Simulation summary

We ran r2SCAN+rVV10 on Pt6GaAs [P4/mmm] (remark: doubtful: it includes the strain energy of another functional's geometry) and found that its ΔHf is -0.21 eV/atom.
When MoTaAs3 [C2/m] (+1% uniaxial strain along [100]) is calculated with PW91, the theoretical VBM–CBM gap is 0.00 eV.
When In2GaP3 [Imm2] is calculated with PET-OMAD-S (machine-learned potential), the cell volume per atom is 23.5 Å^3/atom.
We ran DFT-HSE06 on Sr2H2ClBr [P4mm] and found that its theoretical VBM–CBM gap is 4.97 eV.
We ran DFT-PBEsol on Sr2SbNbTe6 [P-3m1] and found that its lattice constant a is 7.380 angstrom, its lattice parameter c is 7.163 angstrom, its density is 5.679 g/cm³ and its average nearest-neighbor distance is 2.959 angstrom.
We ran PET-OMAD-S (machine-learned potential) on ordered SnS0.5Te0.5 [R-3m] (on the lattice of Pb2STe) and found that its compression modulus is 37 GPa.
We ran WC on rock-salt zinc(II) oxide (-0.8% biaxial strain in the (001) plane) and found that its me* is 0.19 m0. When unstrained ZnO (hexagonal (C6v), P63mc) is measured, the electron mass is 0.28 m_e (single crystal).
We ran DFT-PBE on PtSeTe [P3m1] (-1.2% uniaxial strain along [11-20]) and found that its cell volume per atom is 24.2 Å^3/atom.
We ran PBE+D3(BJ) on SnPI [P3m1] and found that its cell volume per atom is 28.0 Å^3/atom.
When a 2D form of germanium(II) sulfide (GeS) (+1.5% uniaxial strain along a shortest lattice vector) is calculated with HSE06@PBE, the theoretical minimum direct energy gap is 2.640 eV.
When lithium zinc phosphide (LiZnP) [F-43m] (+2.25% uniaxial strain along [110], other dimensions held) is calculated with WC, the me* is 0.32 m0.
We ran DFT-PBE on Na4MgAu [I422] (+3% biaxial strain in the (110) plane) and found that its cell volume per atom is 30.5 Å^3/atom.